Calculated properties

r2SCAN+D3(BJ) run on Ge4Ga4Bi4SeS3 in P3m1, no. 156 finished: energy relative to the composition-weighted average of GeGaBiSe and GeGaBiS in their P3m1 forms = -0.738 meV per atom